First-principles data

| Compound | Space group | Functional | Result |
|---|---|---|---|
| triclinic C16H24CoN2O14S2 | P-1 | r2SCAN+rVV10 | saturation magnetization 0.063 T |
| orthorhombic BaAg2VS4 | I222 | r²SCAN | saturation magnetization 0.062 T; spin polarization P at the Fermi energy 93 % |
| tetragonal Ca2CuF6 | P42/mnm | r2SCAN+U | saturation magnetization 0.092 T |
| orthorhombic Fe14CoSi | Cmmm | r²SCAN | saturation magnetization 2.40 T; spin polarization P at the Fermi energy -42 % |
| monoclinic Rb2AgPuBr6 | P21/c | r2SCAN+U | saturation magnetization 0.17 T |
| tetragonal Ti3Co2 | P4/mmm | r²SCAN | saturation magnetization 0.27 T; spin polarization P at the Fermi energy 48 % |
| rhombohedral Zr3MnCo7Ir | R3m | r²SCAN | saturation magnetization 0.89 T; spin polarization P at the Fermi energy -31 % |
| ScFeRu | Imma | r²SCAN | saturation magnetization 0.63 T; spin polarization P at the Fermi energy -5 % |
| rhombohedral Co2NiPdAl4 | R-3m | r²SCAN | saturation magnetization 0.29 T; spin polarization P at the Fermi energy 40 % |
| rhombohedral K3Na3ScBr8 | R-3m | r2SCAN+rVV10 | saturation magnetization 0.025 T |
| ZrFeCo4 | F-43m | r²SCAN | saturation magnetization 1.32 T; spin polarization P at the Fermi energy -30 % |
| orthorhombic Y5Al2Bi2 | Cmce | r2SCAN+rVV10 | saturation magnetization 0.042 T; spin polarization P at the Fermi energy 37 % |